Co3Ge4Si3 (space group Im-3m, cubic) by PBEsol with spin-orbit coupling -> signed inversion gap at the PBEsol level (positive if normal, negative if inverted) -0.26 eV